CoAgZn₂ [No. 123], +0.5% biaxial strain in the (001) plane
functional: DFT (PBE)
remark: without LO-TO splitting
highest optical phonon frequency at Γ: 225 1/cm